* triclinic AsP7S12 (No. 1): HSE06+D3(BJ) (remark: doubtful: it includes the strain energy of another functional's geometry) mixing energy relative to As2S3 and P2S3 in the P21/c structure -1.375 meV per atom